[r²SCAN-L] ZrRhAl5 (P4/mmm, #123): density of states within about 0.2 eV of the Fermi energy = 0.319 states/eV per atom
[r2SCAN meta-GGA] LiNbOsSi (F-43m, #216): m_e* = 0.30 m0
[SevenNet-l3i5 (machine-learned potential)] Mg2ZnCdPt2O8 (Imm2, #44): minimum optical phonon frequency ω_min at the Γ point (imaginary modes negative) = 105.7 cm-1
[r2SCAN meta-GGA] LaAgBi2 (P4/nmm, #129): density of states within about 0.2 eV of the Fermi energy = 0.297 states/eV per atom
[HSE06 hybrid DFT] Zr6Ge2Al (P-62m, #189): computed band gap E_g = 0.00 eV
[HSE06 hybrid DFT] Cu2InScSe3S (P1, #1), on the lattice of Cu2InAlSe3S (remark: without LO-TO splitting): highest Γ-point phonon frequency = 374 cm-1
[r2SCAN meta-GGA] Li2AlCoO4 (P2/m, #10) (remark: without LO-TO splitting): highest Γ-point phonon frequency = 671 cm-1
[DFT (PBEsol)] Ba4SbAs (Cmcm, #63): B_0 = 26 GPa